Computed values

c-BN, ε_biax = +2.4% in the (110) plane | PET-MAD-S 1.6 (machine-learned potential) | E_strained − E_unstrained 19.93 meV per atom | average in-plane stress (tensile positive) 21.55 GPa
V₆Pb₂BaO₁₈ (space group C2), shear strain of +1.5% between the [001] and [010] directions | PET-OMAD-S+D3(BJ) (machine-learned potential) | E_strained − E_unstrained 0.219 meV per atom | τ 0.325 GPa
CaTe (space group P6₃/mmc), [11̄00] axis strained by +1.5%, remaining dimensions unchanged | LDA | E_strained − E_unstrained 1.485 meV per atom | tension-positive uniaxial stress 1.060 GPa
ordered AlAs₀.₄P₀.₆ (space group R3m), ε_biax = +0.75% in the (0001) plane | GFN1-xTB (tight binding) | E_strained − E_unstrained 1.077 meV per atom | average in-plane stress (tensile positive) 1.050 GPa
CsMgAgS2 (space group Cmme), -3% biaxial strain in the (010) plane | PBEsol | E_strained − E_unstrained 7.853 meV per atom | average in-plane stress (tensile positive) -1.661 GPa
GaCuMg₂Se₄ (space group I4̄2m), +2.4% [110] uniaxial strain | PBEsol | E_strained − E_unstrained 2.546 meV per atom | tension-positive uniaxial stress 1.414 GPa
GaAlAu₄Mg₂Ca₂ (space group C222), ε_biax = -3% in the (010) plane | PBEsol | E_strained − E_unstrained 10.60 meV per atom | average in-plane stress (tensile positive) -2.839 GPa
SnLa₂SrO₆ (space group R3̄), -4.5% [112̄0] uniaxial strain | PBEsol | E_strained − E_unstrained 14.09 meV per atom | tension-positive uniaxial stress -6.148 GPa
anatase TiO₂, ε_biax = -2% in the (100) plane | PBEsol | E_strained − E_unstrained 9.631 meV per atom | average in-plane stress (tensile positive) -6.851 GPa
zinc-blende CdS, [111] axis strained by +1.5%, remaining dimensions unchanged | PBEsol | E_strained − E_unstrained 1.616 meV per atom | tension-positive uniaxial stress 1.425 GPa
Zn₄MgS₃Se₂ (space group R3m), +1.2% [11̄00] uniaxial strain | r2SCAN | E_strained − E_unstrained 0.784 meV per atom | tension-positive uniaxial stress 0.982 GPa
PbCsCO₃F (space group P6̄m2), +1.5% equibiaxial strain in (0001), other strain components zero | PBEsol+SOC | E_strained − E_unstrained 2.749 meV per atom | average in-plane stress (tensile positive) 1.593 GPa
SnAu₂Ba₂ (space group Immm), ε_biax = +3% in the (100) plane | HSE06 (remark: doubtful) | E_strained − E_unstrained 9.610 meV per atom
AlCd₂AgTe₄ (space group I4̄2m), +3% equibiaxial strain in (001), other strain components zero | LDA | E_strained − E_unstrained 16.92 meV per atom | average in-plane stress (tensile positive) 2.848 GPa
matlockite-type BaFCl (space group P4/nmm), +1.2% shear strain between [001] and [110] | r2SCAN | E_strained − E_unstrained 0.222 meV per atom | τ 0.254 GPa
beta-cristobalite SiO₂ (space group I4̄2d), ε_biax = +4.5% in the (100) plane | Tersoff (force field) | E_strained − E_unstrained 28.65 meV per atom | average in-plane stress (tensile positive) 6.293 GPa